compound; space group; theory; remark; formation energy referenced to the P3212 phases of TaGe2 and NbGe2 [meV per atom]
TaNb2Ge6; C222; DFT-PBE; doubtful: it includes the strain energy of another functional's geometry; -0.949